## ZnTe (F-43m), in shear on (111) along [11-2], other stresses relaxed
r2SCAN meta-GGA results
Zn-Te bond length (most elongated bond of this type) under a shear strain of 0%: 2.648 angstrom
Zn-Te bond length (most elongated bond of this type) under a shear strain of 1.4%: 2.651 angstrom
Zn-Te bond length (most elongated bond of this type) under a shear strain of 3.5%: 2.654 angstrom
Zn-Te bond length (most elongated bond of this type) under a shear strain of 7%: 2.661 angstrom
Zn-Te bond length (most elongated bond of this type) under a shear strain of 10.5%: 2.668 angstrom
Zn-Te bond length (most elongated bond of this type) under a shear strain of 14%: 2.675 angstrom